Calculated properties

At the r²SCAN level, hexagonal nickel tantalum sulfide Ni2Ta9S6 (P-62m) shows a magnetization M of 0.0 μB/atom. At the r2SCAN+rVV10 level, trigonal cobalt nickel antimonide CoNiSb2 (P-3m1) shows a magnetization M of 0.0 μB/atom.